Simulation summary

According to the study of a defect (r²SCAN, against HSE06's band edges, with one trapped carrier's self-interaction removed), a silver atom occupying a cadmium lattice site in Cd2ZnS3 (Imm2) has a ΔE_f of the defect at midgap under optimal growth conditions for its formation of 0.47 eV.